cubic PdSe2 in No. 205, Al_Pd, 1 of 8 replaced by r2SCAN => lattice constant a 6.245 Å, mean distance from the doped site to its 6 nearest neighbours 2.609 Å, change in volume per atom 0.408 %
hexagonal MgMoN2 in No. 194, Zn_Mo, 1 of 8 replaced by M06-HF (remark: doubtful: the moment doesn't fit the electron count, so bands are partly filled on this k-mesh) => computed widest gap near the Fermi level 0.422 eV, computed gap between filled and empty levels 0.000 eV, net spin moment of the cell 1.5 μB, largest spin moment on one atom 0.547 μB
tetragonal Ni3CuAl2 in No. 123, Ni_Cu (q = 0), pure-element reservoirs, 24-atom supercell by HSE06 (remark: doubtful: it includes the strain energy of another functional's geometry) => formation energy 0.3 eV
hexagonal NbPtCu in No. 187, (11-20) surface, film thickness 6.5 Å by r2SCAN => computed band gap 0.0 eV